DFT results

* beta-Ga2O3 in C2/m, Be on Ga's site next to In on Ga's site, charge +1, spin 1, on the Ga site with 4 O at a mean 1.84 Å and the Ga site with 6 O at a mean 2.00 Å, about C1 symmetry: DD-PBE0 on HSE06 geometries summed spin population Σρ(Be) -0.01 electrons, summed spin population Σρ(Ga) -0.03 electrons, summed spin population Σρ(In) 0.00 electrons, summed spin population Σρ(O) 2.05 electrons
* monoclinic ZrO2 in P21/c, Be on Zr's site, charge -1, spin 1/2, about C1 symmetry: PBEsol on HSE06 geometries (remark: this charge is never the stable one) summed spin population Σρ(Be) 0.00 electrons, summed spin population Σρ(O) 1.02 electrons, summed spin population Σρ(Zr) -0.02 electrons